Calculated properties

Calculations on the monoclinic ScHf2Zn9 (100) surface (space group C2/m) (8.4 Å film) with DFT-r2SCAN yield a N(E) within ~0.2 eV of EF of 0.571 states/eV per atom.
With DFT-HSE06, we obtain for orthorhombic Sc6Ru5Co (space group Immm) a N(E) within ~0.4 eV of EF of 0.491 states/eV per atom.
Calculations on the tetragonal HfMn4As2 (100) surface (space group P42/mnm) (10.4 Å film) with rev-vdW-DF2 (remark: doubtful) yield a calculated band gap Eg of 0.00 eV.
Calculations on Al substituting for Ga (7-fold site) in Y3Cu2Ga7 (space group C2/m) (1 in 21) with DFT-r2SCAN yield a unit-cell edge length a of 9.393 angstrom, a lattice constant b of 5.412 angstrom, a lattice parameter c of 8.937 angstrom, an average bond length at the dopant site (7 nearest neighbors) of 2.641 angstrom and a ΔV_atom/V_atom of 0.091 %.
Calculations on YbNi2Ge2 (space group I4/mmm) with rev-vdW-DF2 yield a N(E) within ~0.2 eV of EF of 0.626 states/eV per atom.
With DFT-PBEsol, we obtain for monoclinic Sr2Pb4TeSe5 (space group C2/m) an average volume per atom of 29.9 Å³ per atom.
Calculations on neutral Va_I (next to 6 Cs) in tetragonal Cs3MnI5 (space group I4/mcm) (36-atom cell) with r²SCAN+rVV10 yield a net spin magnetisation per cell of 19 Bohr magnetons and a maximum local spin moment of 4.380 Bohr magnetons.
Calculations on the (100) surface of FeCo3 (space group I4/mmm) (5.2 Å film) with DFT-r2SCAN yield a net magnetization of 2.17 Bohr magnetons per atom.